Calculations on the (001) surface of TiMoAl4 (C2/m) (6.0 Å film) with r2SCAN meta-GGA yield an E_vac − EF of 4.2 eV.

With DFT-LDA, we obtain for the (100) surface of Ti2VMoN2 (Imm2) (6.0 Å film) (remark: doubtful: it includes the strain energy of another functional's geometry) a surface formation energy of 2.4 J/m².

With DFT (PBE), we obtain for Sc2AlGaO6 (R3) an energy relative to the composition-weighted average of ScAlO3 and ScGaO3 in their R3c forms of 4.606 meV per atom.

Calculations on the (11-20) surface of NaYF4 (R-3m) (3.8 Å film) with DFT-LDA yield a surface formation energy of 0.5 J/m².